- La$_{2}$AuAg$_{3}$ (Pmm2), external pressure of 1 GPa: r2SCAN theoretical band gap 0.00 eV